## Ca2Pd2O5 [Pm]
r2SCAN results
density: 5.49 g/cm³
energy above competing phases: 54 meV/atom
cohesive energy: 4.72 eV/atom